GaNH2 in P3m1
functional: r2SCAN+rVV10
formation energy relative to the convex hull: 0.0 meV/atom
cohesive energy: 3.49 eV per atom
crystallographic density D_x: 3.50 g/cm^3

MoSeS in No. 164, Re incorporated on the Mo sublattice
functional: r2SCAN+rVV10 with HSE06 band edges
number of unpaired electrons in the +1 charge state: 0.00
number of unpaired electrons in the 0 charge state: 1

natisite-type Na₂TiGeO₅(101) surface, top layer a half-occupied layer of Na, then 2 O
functional: r²SCAN
mean of the two principal surface stresses (tension positive): 1.1 N/m

BaSrZn₂O₂Se₂ in No. 156, vacancy on the O sublattice, 1c position, (x, y, z) = (2/3, 1/3, 0.45)
functional: r2SCAN with HSE06 band edges
remark: further charges may be stable
full width at half maximum of the emission band at 300 K for electron capture at charge +2: 0.52 eV

YCr₂SiC(100) surface in No. 63, top layer YCr₂SiC, then YCr₂SiC
functional: r²SCAN
mean of the two principal surface stresses (tension positive): 0.2 N/m

Mg₃Hf₂ZrN₆(101̄) surface in No. 12, top layer Mg₃Hf₂ZrN₆, then Mg₃Hf₂ZrN₆, from the bulk band edges
functional: r²SCAN
EA: 2.80 eV

tetragonal BaTiO₃ in No. 99, Mo incorporated on the Ti sublattice, in the growth limit that most favours this defect
functional: r2SCAN with HSE06 band edges
remark: further charges may be stable; By its imaginary polar vibration the perfect crystal would distort at 0 K, and these numbers are for the undistorted form
formation energy with the Fermi level at midgap: -1.77 eV

CdGa₄P₄S in No. 160, Sm incorporated on the Cd sublattice
functional: r2SCAN with HSE06 band edges
remark: 4f levels left out
transition level ε(+/0) measured from the VBM: 2.34 eV
transition level ε(+/0) measured down from the CBM: 0.02 eV